Simulation summary

| Crystal | Space group | Functional | Density [g/cm³] | Energy above competing phases [meV/atom] | Cohesive energy [eV/atom] |
|---|---|---|---|---|---|
| orthorhombic ScCuBaTe<sub>3</sub> | Cmcm, No. 63 | r²SCAN+rVV10 | 6.00 | -28 | 4.38 |